| compound | case | theory | remark | thermochemical threshold energy at 0 K [eV] |
|---|---|---|---|---|
| gas-phase ion-pair formation e⁻ + Ru(MeCp)(NH2) → Ru(MeCp)⁺ + NH2⁻ + e⁻ | - | r2SCAN-D4//ωB97X-D3(BJ) | not checked against measurements | 9.02 |
| gas-phase dissociative electron attachment e⁻ + VCl3(OEt) → VCl2(OEt)⁻ + Cl | - | r2SCAN-D4//ωB97X-D3(BJ) | not checked against measurements | 1.76 |
| dissociative electron ionisation of an isolated MnS molecule into Mn⁺, neutral S and 2 outgoing electrons | - | ωB97M-V//ωB97X-D3(BJ) | not checked against measurements | 10.28 |
| dissociative electron capture by gaseous GeH₂(OH) to give GeH(OH)⁻ and atomic hydrogen | - | CCSD(T)//ωB97X-D3(BJ) | not checked against measurements | 1.24 |
| gas-phase electron-impact dissociative ionization Ru(OH)₃ + e⁻ → OH⁺ + Ru(OH)₂ + 2e⁻ | - | PBE0-D3(BJ)//ωB97X-D3(BJ) | not checked against measurements | 15.92 |
| the gas-phase dissociative ionization e⁻ + GaMe(OMe) → GaMe + OCH3⁺ (rearranged) + 2 e⁻ | - | CCSD(T)//ωB97X-D3(BJ) | not checked against measurements | 9.49 |
| Cl-atom loss on electron ionization of gaseous NbCl₂ (products: NbCl⁺ + Cl + 2 e⁻) | - | PBE0-D3(BJ)//ωB97X-D3(BJ) | not checked against measurements | 12.21 |
| gas-phase ion-pair dissociation e⁻ + HfCl(NH₃) → Hf(NH₃)⁺ + Cl⁻ + e⁻ | - | PBE0-D3(BJ)//ωB97X-D3(BJ) | not checked against measurements | 7.31 |
| dissociative electron attachment to gas-phase SI yielding I⁻ and S | - | ωB97M-V//ωB97X-D3(BJ) | not checked against measurements | -0.77 |
| gas-phase negative ion formation via e⁻ + GeH₂Br₂ → GeH₂Br + Br⁻ | - | ωB97M-V//ωB97X-D3(BJ) | not checked against measurements | 0.11 |
| gas-phase dissociative electron attachment e⁻ + Ti(NH2)(NMe2) → Ti(NH2)⁻ + NMe2 | - | B2GP-PLYP-D3(BJ)//ωB97X-D3(BJ) | not checked against measurements; a structure keeps a stray imaginary mode | 2.94 |
| gas-phase negative ion formation via e⁻ + PtF₅ → PtF₄ + F⁻ | - | PBE0-D3(BJ)//ωB97X-D3(BJ) | not checked against measurements | -1.94 |
| gas-phase dissociative ionization e⁻ + WO2Me → W(O)Me⁺ + O + 2 e⁻ | - | PBE0-D3(BJ)//ωB97X-D3(BJ) | not checked against measurements | 14.79 |
| gas-phase dissociative ionization e⁻ + TeH(OMe) → TeH⁺ + OCH3 + 2 e⁻ | - | PBE0-D3(BJ)//ωB97X-D3(BJ) | not checked against measurements | 10.92 |
| process GeBr₂(g) + e⁻ → GeBr(g) + Br⁺(g) + 2e⁻ | - | CCSD(T)//ωB97X-D3(BJ) | not checked against measurements | 15.04 |
| dissociative electron capture by gaseous CHFClI to give CHFCl⁻ and atomic iodine | - | PBE0-D3(BJ)//ωB97X-D3(BJ) | not checked against measurements | 1.10 |
| electron-induced dipolar dissociation of gaseous Mo(NH₂)₃ into Mo(NH₂)₂⁺ and NH₂⁻ | - | r2SCAN-D4//ωB97X-D3(BJ) | not checked against measurements | 9.70 |
| the gas-phase ion-pair formation e⁻ + WOCl3 → WCl3⁺ + O⁻ + e⁻ | - | r2SCAN-D4//ωB97X-D3(BJ) | not checked against measurements; a ground state's spin is unsure | 13.82 |
| gas-phase dissociative electron attachment e⁻ + C2F5CH=CH2 → CH2CHCF2CF2⁻ (as loosely held pieces) + F | parent molecule: 3,3,4,4,4-pentafluoro-1-butene | PBE0-D3(BJ)//ωB97X-D3(BJ) | not checked against measurements | 3.44 |
| the gas-phase dissociative ionization e⁻ + HfF4(NMe3) → HfF3(NMe3)⁺ + F + 2 e⁻ | - | ωB97M-V//ωB97X-D3(BJ) | not checked against measurements | 12.38 |
| the gas-phase dissociative electron attachment e⁻ + AsH(iPr) → As(iPr)⁻ + H | - | ωB97M-V//ωB97X-D3(BJ) | not checked against measurements | 2.06 |
| gas-phase dissociative electron attachment e⁻ + MgMe(OH) → MgMe + OH⁻ | - | r2SCAN-D4//ωB97X-D3(BJ) | not checked against measurements | 2.93 |
| gas-phase dissociative electron attachment e⁻ + SnCl2(NCMe) → SnCl2⁻ + MeCN | NCMe: acetonitrile | CCSD(T)//ωB97X-D3(BJ) | not checked against measurements | -1.00 |
| dissociative electron attachment to gas-phase CH₂FCN forming CN⁻ and CH₂F | parent molecule: fluoroacetonitrile | B2GP-PLYP-D3(BJ)//ωB97X-D3(BJ) | not checked against measurements | 1.07 |
| gas-phase dissociative electron attachment e⁻ + GeMe3I → GeMe3 + I⁻ | - | CCSD(T)//ωB97X-D3(BJ) | not checked against measurements | 0.22 |
| gas-phase dissociative ionization e⁻ + PhNHMe → Ph⁺ + NHMe + 2 e⁻ | parent molecule: N-methylaniline | ωB97M-V//ωB97X-D3(BJ) | - | 12.38 |
| dissociative electron capture by gaseous FeF₃ to give FeF₂⁻ and atomic fluorine | - | CCSD(T)//ωB97X-D3(BJ) | not checked against measurements; spin-contaminated | 2.38 |
| dissociative electron ionisation of an isolated YF molecule into Y⁺, neutral F and 2 outgoing electrons | - | r2SCAN-D4//ωB97X-D3(BJ) | not checked against measurements; a ground state's spin is unsure | 12.79 |
| F-atom loss on electron ionization of gaseous WO₂F₂ (products: WO₂F⁺ + F + 2 e⁻) | - | ωB97M-V//ωB97X-D3(BJ) | not checked against measurements | 15.89 |
| the gas-phase dissociative electron attachment e⁻ + Zn(OH)(Me-amd) → Zn(OH) + Me-amd⁻ | Me-amd: N,N'-dimethylacetamidinato | r2SCAN-D4//ωB97X-D3(BJ) | not checked against measurements | 1.86 |
| the gas-phase dissociative electron attachment e⁻ + MnO3Cl → MnO2Cl + O⁻ | - | B2GP-PLYP-D3(BJ)//ωB97X-D3(BJ) | not checked against measurements; the double hybrid and the other functionals disagree; a ground state's spin is unsure; spin-contaminated | 5.17 |
| gas-phase dissociative electron attachment e⁻ + CrO2H(OiPr) → CrO2(OiPr) + H⁻ | - | B2GP-PLYP-D3(BJ)//ωB97X-D3(BJ) | not checked against measurements; the double hybrid and the other functionals disagree; spin-contaminated | 4.22 |